Simulation summary

a 3-atom Co cluster on α-cristobalite SiO2(101) with 4.9 NH2 per nm², lowest flat-lying form
functional: r²SCAN+rVV10
remark: may include a change of the surface itself; the surface is metastable, as it has a lower form; the flat form isn't level
min. d(Co–Co), intracluster: 2.24 Å
closest contact with a surface N atom: 2.06 Å
Bader net charge on the supported cluster (positive = electron-deficient): -0.02 e
Hirshfeld net spin population N↑ − N↓ of the cluster: 6.8 Bohr magnetons
adhesion energy of the cluster to the support, without cluster relaxation energy (positive = attractive): 2.02 eV